Calculations on I-adsorbed InP(110) (θ = 5.4 I/nm², initially adsorbate-free surface) (periodic surface cell, 1.47 nm² in area) with HSE06//r2SCAN+rVV10 (remark: a rebuilt layer, which a real surface needn't reach; r2SCAN+rVV10 missed its lab check on level shifts) yield a change in vacuum level on surface modification, aligned to the potential in the slab interior of 1.11 eV.

With HSE06//r2SCAN+rVV10, we obtain for GaN(10-10) with one NH2 on each top Ga and one H on each top N, after 2.0 NH2 per nm² are replaced by F (periodic surface cell, 0.99 nm² in area) a change in vacuum level on surface modification, aligned to the potential in the slab interior of 0.65 eV.

Calculations on Si(111), with one OH on each top Si atom, after replacing 5.2 OH per nm² by Cl (1.15 nm² cell) with RPBE//r2SCAN+rVV10 (remark: r2SCAN+rVV10 missed its lab check on level shifts) yield a change in vacuum level on surface modification, aligned to the potential in the slab interior of 1.05 eV.

Calculations on initially pristine α-MoO3(010) with HBr adsorbed at 7.0 nm⁻² (periodic surface cell, 1.29 nm² in area) with rev-vdW-DF2//r2SCAN+rVV10 (remark: a rebuilt layer, which a real surface needn't reach; the slab may be too thin) yield a change in vacuum level on surface modification, aligned to the potential in the slab interior of -1.39 eV.

Calculations on germanium (100) surface, initially bare with p(2×2) buckled dimers, with 3.1 × 10¹⁴ S atoms/cm² adsorbed (periodic surface cell, 1.28 nm² in area) with HSE06//r2SCAN+rVV10 (remark: a rebuilt layer, which a real surface needn't reach; r2SCAN+rVV10 missed its lab check on level shifts) yield a change in vacuum level on surface modification, aligned to the potential in the slab interior of 0.94 eV.

Calculations on an a-HfO2 surface prepared with 6.7 OH per nm² and then dosed to an uptake of 6.7 HCl per nm² (periodic surface cell, 1.20 nm² in area) with r2SCAN+rVV10 (remark: a rebuilt layer, which a real surface needn't reach; one patch of a glass that a learned potential made) yield a change in vacuum level on surface modification, aligned to the potential in the slab interior of 1.74 eV.

Calculations on hydroxylated α-Al2O3(0001), with 15.3 bridging OH per nm², after replacing 10.2 OH per nm² by Br (1.37 nm² cell) with HSE06//r2SCAN+rVV10 (remark: a rebuilt layer, which a real surface needn't reach) yield a change in vacuum level on surface modification, aligned to the potential in the slab interior of 3.08 eV.

With r2SCAN+rVV10, we obtain for initially unmodified, bare monoclinic WO3(001) in which 3.7 O per square nanometre have each given way to 2 Cl (periodic surface cell, 1.08 nm² in area) a change in vacuum level on surface modification, aligned to the potential in the slab interior of 0.40 eV.

With r2SCAN+rVV10, we obtain for initially bare hexagonal La2O3(0001) after adsorption of 0.8 HCl per nm² (periodic surface cell, 1.20 nm² in area) a change in vacuum level on surface modification, aligned to the potential in the slab interior of 0.43 eV.

Calculations on the clean (110) surface of GaAs following HBr adsorption to a coverage of 6.7 molecules/nm² (periodic surface cell, 1.35 nm² in area) with HSE06//r2SCAN+rVV10 (remark: a rebuilt layer, which a real surface needn't reach; r2SCAN+rVV10 missed its lab check on level shifts) yield a change in vacuum level on surface modification, aligned to the potential in the slab interior of -0.39 eV.

With RPBE//r2SCAN+rVV10, we obtain for initially bare wurtzite ZnO(10-10) after replacing 3.0 O per nm² by 2 Br apiece (periodic surface cell, 1.34 nm² in area) (remark: a rebuilt layer, which a real surface needn't reach) a change in vacuum level on surface modification, aligned to the potential in the slab interior of 0.41 eV.

Calculations on hydroxylated bixbyite Y2O3(111), with 3.1 bridging OH per nm², after adsorbing 1.0 HCl per nm² (1.94 nm² cell) with r2SCAN+rVV10 (remark: a rebuilt layer, which a real surface needn't reach) yield a change in vacuum level on surface modification, aligned to the potential in the slab interior of 0.30 eV.

With RPBE//r2SCAN+rVV10, we obtain for initially bare rutile TiO2(110), after adsorbing 5.2 HBr per nm² (1.15 nm² cell) (remark: a rebuilt layer, which a real surface needn't reach; sensitive to the slab's thickness) a change in vacuum level on surface modification, aligned to the potential in the slab interior of 0.59 eV.

With HSE06//r2SCAN+rVV10, we obtain for initially clean, unterminated 4H-SiC(11-20) after adsorbing 14.9 nm⁻² of O (periodic surface cell, 1.07 nm² in area) (remark: a lower structure may exist; a rebuilt layer, which a real surface needn't reach; r2SCAN+rVV10 missed its lab check on level shifts) a change in vacuum level on surface modification, aligned to the potential in the slab interior of 0.98 eV.

Calculations on α-quartz SiO2(0001) with 9.7 F per nm², after adsorbing 2.8 HF per nm² (1.44 nm² cell) with rev-vdW-DF2//r2SCAN+rVV10 (remark: a rebuilt layer, which a real surface needn't reach) yield a change in vacuum level on surface modification, aligned to the potential in the slab interior of 0.01 eV.

Calculations on bare tetragonal SrTiO3(001), SrO-ended, after 0.8 O per nm² were each replaced by 2 Br (periodic surface cell, 1.21 nm² in area) with rev-vdW-DF2//r2SCAN+rVV10 yield a change in vacuum level on surface modification, aligned to the potential in the slab interior of 1.76 eV.